NiSi2 (Fm-3m, no. 225), free-standing (111) slab, 2.18 nm thick,, 21-atomic-layer slab, both surfaces Si-terminated, unrelaxed spacing of 0.78 Å to the subsurface Ni layer, T = 300 K, transport along [1-21]
functional: PBEsol on rescaled r2SCAN geometries
remark: not checked against measurements
ballistic-limit G/W: 14.6 G₀/nm
Sharvin conductance per unit cross section GSh/A: 0.518 ×10¹⁵ S/m²
ballistic G/A as a fraction of the bulk value: 0.851
relative conductivity σ/σ_bulk (constant-τ approximation, same τ for both): 0.679

isolated system of one neutral helium atom and one neutral nitrogen atom, lowest state found, head-on (180° c.m. scattering), c.m. energies
functional: scalar-relativistic MP2
remark: not checked against measurements
distance of closest approach at 1 eV: 1.653 Å
distance of closest approach at 3 eV: 1.347 Å
distance of closest approach at 10 eV: 0.745 Å
distance of closest approach at 30 eV: 0.549 Å
distance of closest approach at 100 eV: 0.375 Å
distance of closest approach at 300 eV: 0.235 Å

aqueous cleavage of the Si-Si bond of Si(SiH3)(NH2)(OH)-SiH3 (a cluster model of silicon with nitrogen) by water, pure water, 3 explicit water molecules added, via the associative pathway
functional: LC-ωPBE-D3(BJ)/SMD//B3LYP-D4
remark: this method missed its lab check
complexation free energy at 25 °C (reactant complex minus separated reactants): 16.0 kJ/mol
Gibbs free energy of the first transition state (Si-O bond formation and 2 H transfers) relative to the separated reactants at 25 °C: 66.7 kJ/mol
relative Gibbs energy of the intermediate adduct (25 °C, separated reactants taken as zero): 1.5 kJ/mol
ΔG(separated reactants → TS2) at 25 °C (H transfer with Si–Si bond breaking): 63.2 kJ/mol
Gibbs free energy change from the separated reactants to the product complex at 25 °C: -97.9 kJ/mol

4-atom Cu cluster on hydroxylated monoclinic HfO2(-111), with 2.3 terminal OH and 2.3 bridging OH per nm², most stable horizontal arrangement
functional: r2SCAN+rVV10
closest Cu···Cu contact within the cluster: 2.30 Å
minimum distance to surface O atoms: 1.94 Å
Bader net charge on the supported cluster (positive = electron-deficient): 0.22 e
net spin magnetization of the cluster by Hirshfeld partitioning: 0.0 μB
cluster–substrate binding energy excluding the relaxation of the detached cluster (positive = bound): 4.84 eV

RuAl (Pm-3m, no. 221), Li replacing Ru
functional: optB86b-vdW on r2SCAN geometries
remark: not checked against measurements
solution energy of Li relative to bulk Li and bulk Ru: 0.52 eV

amorphous InGaZnO4 cooled from the melt at 3 K/ps, O atom (bonded to 2 In, 1 Ga and 1 Zn; 3.05 Å from the defect) at an O vacancy (charge +2; the missing O was bonded to 1 In and 2 Ga; nearest metals Ga at 2.2 Å, In at 2.5 Å, Ga at 2.7 Å, Ga at 3.2 Å and In at 3.7 Å)
functional: HSE06 on r2SCAN geometries
remark: such values missed their lab check; a learned potential made the glass; includes a lasting rearrangement of the glass; the sign means little, as η is near 1
¹⁷O quadrupolar coupling constant C_Q: 3.19 MHz

gaseous YH, name: yttrium monohydride
functional: CCSD(T)//ωB97X-D3(BJ)
remark: not checked against measurements; spin-contaminated
vertical electron affinity EA_v: 0.28 eV

polar orthorhombic (Pca21) Hf0.5Zr0.5O2 with Lu on 6.25% of the cation sites and compensating vacancies on 1.56% of the O sites, stress-free, one quasi-random Hf15Zr15Lu2O63 cell, uniform polarization reversal with the polar and spacer layers swapping roles
functional: r2SCAN+rVV10
remark: this method missed its lab check; real films switch at far lower fields
intrinsic switching field from the maximum slope of the energy path, forward: 10.8 MV/cm
Ec (intrinsic, max. path slope, backward): 10.3 MV/cm

rocksalt MgO, oxygen divacancy (Vac_O–Vac_O), charge +1, spin 1/2, about D2h symmetry, nucleus: O with 6 Mg at 2.09 to 2.13 Å, 2.09 Å from the atom with the most spin, mean of 8 alike
functional: DD-PBE0 on HSE06 geometries
¹⁷O isotropic hyperfine coupling constant: -9.62 MHz
axial component of the ¹⁷O hyperfine tensor, (A∥ − A_iso)/2: -2.24 MHz
e²qQ/h for ¹⁷O: -0.46 MHz
atomic spin population (Voronoi partitioning): 0.014 electrons

fluorinated monoclinic ZrO2(-111), with 18.0 F per nm², etch step *ZrF5 + *O + HF(g) + HF(g) → *ZrF5-F + *O-H + HF(g) (HF splitting its H-F bond over ZrF5 and O, with a second HF as the proton's relay), lateral cell size: 1.33 nm²
functional: HSE06-D3(BJ)//r2SCAN+rVV10
remark: not checked against measurements; a higher saddle may lie on the way; other bonds change too; the barrier may be largely the molecule's release from another site; the saddle covers only a later part of the step; the surface is metastable, as it has a lower form
intrinsic activation barrier (referenced to the adsorbed reactants): 1.87 eV
energy of the transition state with respect to the infinitely separated reactants: 0.52 eV

the (10-15) twin boundary in WC-type MoP
functional: RPBE
remark: not checked against measurements; a lower structure may exist
W_sep: 2.84 J/m²

dicobalt hexacarbonyl tert-butylacetylene adsorbed on α-cristobalite SiO2(101) with 2.4 OSiMe3 and 2.4 OH per nm², molecular adsorbate, areal density 0.61 nm⁻²
functional: HSE06-D3//r2SCAN+rVV10
remark: not checked against measurements; one of several forms of this termination
E_ads (negative for stable adsorption): -0.68 eV

anatase TiO2 (I41/amd), Ge on Ti's site, with the pure elements as reservoirs
functional: rev-vdW-DF2 with HSE06 band edges
remark: not checked against measurements
formation energy (EF = Eg/2): 4.75 eV
ground-state defect charge for EF − EV = Eg/2: 0.00 e

(2×1)-reconstructed Ge(100) surface with each dimer capped by one OH and one H and all OH on the same side of the row, band of the C-C stretch of CH3 bonded to C (mixed with the N-C stretch of CH3 bonded to N; the higher in wavenumber of 2 such; one mode per cell) at the reacting site after the step O-H* + Hf(NEtMe)4 → O-Hf(NEtMe)3* + HNEtMe, slab model with a cell area of 1.3 nm²
functional: DFT-PBEsol
remark: not checked against measurements; the product may have lower forms
IR intensity per cell with the field normal to the surface: 0.7 km/mol

Si(111) with every top Si atom bearing a single Cl, etch step (*Si)SiCl3 + *Si-Cl → *Si-*Si + SiCl4(g), where the two that stay were already bonded before the step (SiCl4 leaving, with a neighbour's Cl; once the site has reacted with 2 HCl), in-plane supercell area: 1.15 nm2
functional: HSE06-D3(BJ)//r2SCAN+rVV10 with a ωB97M-V cluster correction
remark: r2SCAN+rVV10 missed its lab check on desorption; includes the strain of a crowded layer
reaction energy to the separated products: 0.10 eV

gaseous TaCl3Br, name: bromotrichlorotantalum
functional: ωB97M-V//ωB97X-D3(BJ)
remark: not checked against measurements
IE_v: 7.65 eV
adiabatic ionisation energy: 7.20 eV
vertical electron affinity EA_v: 1.70 eV

substitutional Br at a lattice site 4.5 Å below the stepped Rh(211) surface
functional: RPBE on rescaled rev-vdW-DF2 geometries
remark: the same calculation in rev-vdW-DF2 missed its lab check on pure metals
formation energy of substitutional Br on the Rh site relative to HBr(g) − 1/2 H2(g) and Rh(s): 3.74 eV

the reaction Al(C2H5)2Br* → Al(C2H5)2* + Br* on Al/Sc-terminated Al3Sc(111)
functional: optB88-vdW//rev-vdW-DF2
remark: this method puts whole depositions too far uphill
ΔrE for separately adsorbed species: -0.11 eV

a-InGaZnO (In:Ga:Zn = 2:1:1), In atom (with a share of the trapped electrons; neighbours O at 2.11, 2.20, 2.32 and 2.56 Å; nearest metal In at 2.90 Å; 4.99 Å from the defect) at an O vacancy holding one H (charge -1; as H on metal; the missing O was bonded to 3 In and 1 Zn; nearest metals Zn at 1.9 Å, In at 2.2 Å, In at 2.2 Å, In at 2.8 Å and Zn at 3.5 Å)
functional: DFT (r2SCAN)
remark: not checked against measurements; a learned potential made the glass; it may ionize in a larger cell; metals trap two of the electrons, and in HSE06 such forms are almost never as stable as charge +1; without the cell's charged background, about 0.2 eV higher per unit of positive charge; with the core hole its sign may differ
ΔEB(In 1s, initial state) with respect to the pristine-film In average: 0.32 eV
change in the atom's initial-state In 1s binding energy on introducing the defect: 0.20 eV

a-InGaZnO (In:Ga:Zn = 5:1:6), Ga atom (neighbours O at 1.81, 1.82 and 1.84 Å; H at 1.65 Å; nearest metal In at 3.10 Å; 1.65 Å from the defect) at an O vacancy holding one H (charge +1; as H on metal; the missing O was bonded to 1 In, 1 Ga and 1 Zn; nearest metals Ga at 1.8 Å, In at 2.0 Å, Zn at 2.8 Å, In at 3.4 Å and Zn at 3.7 Å)
functional: r2SCAN ΔSCF
remark: not checked against measurements; a learned potential made the glass; without the cell's charged background, about 0.2 eV higher per unit of positive charge
Ga 2p BE shift vs. mean Ga BE of the defect-free film: 0.46 eV

gas-phase ion-pair formation e⁻ + MoMeCl5 → MoMeCl4⁺ (rearranged) + Cl⁻ + e⁻
functional: PBE0-D3(BJ)//ωB97X-D3(BJ)
remark: not checked against measurements
thermochemical threshold Eth(0 K): 5.79 eV

the gas-phase dissociative ionization e⁻ + MoO2ClI → MoOClI + O⁺ + 2 e⁻
functional: r2SCAN-D4//ωB97X-D3(BJ)
remark: not checked against measurements
thermochemical threshold Eth(0 K): 20.05 eV

MgCl2(10-14), reaction Mg* + 2 Cl* + H2O(g) → Mg vacancy + MgCl(OH)(g) + HCl(g) at a top Mg atom (originally bonded to 5 Cl), in-plane supercell area: 1.56 nm2
functional: r2SCAN+rVV10
remark: this method missed its lab check on which materials etch
ΔE_overall per atom removed: 4.24 eV

an isolated pair of neutral Zn and Nb atoms, lowest electronic state found, spin-unrestricted
functional: scalar-relativistic r2SCAN
expectation value of the S² operator with the atoms 2.2 Å apart: 8.79
expectation value of the S² operator with the atoms 2.4 Å apart: 8.77
expectation value of the S² operator with the atoms 2.6 Å apart: 8.76

reaction Mo(PhEt)2* → Mo(cyclo[C(CHCH3)CHCHCHCHCH])(PhEt)* + H* on Mo(110) precovered with 9.1 H per nm², 1.75 nm² cell, PhEt: ethylbenzene
functional: r2SCAN+rVV10//rev-vdW-DF2
remark: the same calculation in rev-vdW-DF2 missed its lab check on clean surfaces' barriers
transition-state energy relative to the adsorbed reactant: 0.25 eV
transition-state energy relative to that on the clean surface, both referenced to the gas phase: 0.19 eV

β-Si3N4(0001) with 6.0 NH2/nm² and 6.0 NH/nm², band of the antisymmetric N-H stretch of NH2 bonded to Si (2 modes per cell) at the reacting site after the step N-H* + Hf(NEtMe)4 → N-Hf(NEtMe)3* + HNEtMe, slab model with a cell area of 1.5 nm²
functional: DFT-PBEsol
remark: not checked against measurements; the product may have lower forms; rough, from few k-points
IR intensity per cell summed over both in-plane directions: 46 km/mol

theta-Al2O3, N replacing O, charge 0, spin 1/2, on the O site with 3 Al at a mean 1.79 Å, about Cs symmetry, nucleus: O with 3 Al at 1.76 to 1.88 Å, 2.9 Å from the atom with the most spin
functional: hybrid DFT (HSE06)
l = 1 component of the spin population in the atom's PAW sphere: 0.016 electrons

4-atom Ir cluster on TiN(111), with a full layer of O in the places of the next N, and H on one O in three, most stable horizontal arrangement
functional: r2SCAN+rVV10
remark: an idealized termination; the flat form isn't level
closest Ir···Ir contact within the cluster: 2.36 Å
minimum distance to surface O atoms: 2.01 Å
Bader net charge on the supported cluster (positive = electron-deficient): 0.31 e
net spin magnetization of the cluster by Hirshfeld partitioning: 5.2 μB
cluster–substrate binding energy excluding the relaxation of the detached cluster (positive = bound): 3.31 eV

SiH2Cl2 on unpassivated, bare Ru(0001), coverage 0.99 per nm², reacted: split into SiCl2 (on Ru) and 2 × H (on Ru), 2 Si-H bonds opened
functional: rev-vdW-DF2
remark: the same calculation in r2SCAN+rVV10 missed its lab check
reactive adsorption energy E_ads vs. gas-phase adsorbate (more negative = stronger binding): -3.21 eV

SiH4 adsorbed on Si-terminated C49-TiSi2(021) (axes a < c < b)
functional: r2SCAN+rVV10//rev-vdW-DF2
remark: the same calculation in rev-vdW-DF2 missed its lab check on binding energies
harmonic free energy of adsorption at 10 Pa and 200 °C: 0.85 eV
harmonic free energy of adsorption at 10 Pa and 300 °C: 1.06 eV
harmonic free energy of adsorption at 10 Pa and 400 °C: 1.27 eV

a-Ga2O3, Ga atom (neighbours O at 1.90, 1.92, 1.93, 2.00, 2.00 and 2.21 Å; nearest metal Ga at 2.87 Å; 4.72 Å from the defect) at an O vacancy (charge +1; the missing O was bonded to 3 Ga; nearest metals Ga at 1.8 Å, Ga at 1.9 Å, Ga at 2.2 Å, Ga at 3.4 Å and Ga at 3.5 Å)
functional: LAK on r2SCAN geometries
remark: a learned potential made the glass; this form is never the stable one in HSE06
l = 0 component of the spin population in the atom's PAW augmentation sphere: 0.002 electrons
p contribution to the atom's net spin in its projector augmented-wave (PAW) sphere: 0.002 electrons
net spin of d character in the atom's projector augmented-wave sphere: 0.001 electrons

BN (F-43m), Y on B's site, with chemical potentials relative to the elements of 0 eV for Y and 0 eV for B
functional: r2SCAN with HSE06 band edges + a polaron self-interaction correction
remark: not converged with the cell's size; not checked against measurements
ΔEf(q = +1) with the Fermi energy at the VBM: 9.22 eV